At the r²SCAN level, the (100) facet of AlBO3 (aluminium orthoborate) (C2/c, no. 15) shows a valence band maximum below the vacuum level of 7.16 eV.
According to r²SCAN, the (010) surface of Mg2(CH2O2N)(BO3) (Ama2) has a valence band maximum below the vacuum level of 7.24 eV.
According to r²SCAN, the (112) facet of Cs4Sb2IBr2Cl9 (I-4m2, no. 119) has a valence band maximum below the vacuum level of 5.28 eV.
At the r²SCAN level, the (10-11) facet of CaCO3 (calcium carbonate) (P63/mmc, no. 194) shows a valence band maximum below the vacuum level of 5.98 eV.
According to r²SCAN, the (110) surface of Ag2HgZnF4 (I-42m) has a valence band maximum below the vacuum level of 5.96 eV.
According to r²SCAN, the (31-1) facet of Be2MgH6 (C2/c, no. 15) has a valence band maximum below the vacuum level of 6.98 eV.
At the r²SCAN level, the (110) facet of alpha-manganese(II) molybdate shows a valence band maximum below the vacuum level of 5.37 eV.
At the r²SCAN level, the (10-12) facet of ZrOS (zirconium oxide sulfide) (P-62m, no. 189) shows a valence band maximum below the vacuum level of 5.60 eV.
At the r²SCAN+rVV10 level, the (010) facet of Zn2CdTeSe2 (Cc, no. 9) shows a valence band maximum below the vacuum level of 5.81 eV.
At the r²SCAN+U+rVV10 level, the (100) facet of MnCdGeO4 (Pnma, no. 62) shows a valence band maximum below the vacuum level of 4.50 eV.
At the r²SCAN level, the (0001) facet of Ir2Ni3BaO12 (P-3, no. 147) shows a valence band maximum below the vacuum level of 6.33 eV.
According to r²SCAN, the (010) facet of Fe2GeO5 (Pmc21, no. 26) has a valence band maximum below the vacuum level of 6.64 eV.